Computed values

cubic LiTiIrSi in F-43m
functional: HSE06
calculated band gap: 1.81 eV

Heusler FeCo2Ge in Fm-3m, +1.6% uniaxial strain along [111]
functional: LDA
density of states within about 0.2 eV of the Fermi level: 1.378 states/eV per atom
mean Fermi velocity: 1.884 10⁵ m/s
spin polarisation near the Fermi level: -69.93 %
largest spin moment on one atom: 2.674 μB

Cs2RbInF6 in R-3
functional: SevenNet-0 (machine-learned potential)
lowest optical phonon at the zone centre (negative if imaginary): 21.56 cm⁻¹

KAlS2 in R-3m
functional: LDA
remark: without LO-TO splitting
highest zone-center phonon frequency: 428 cm-1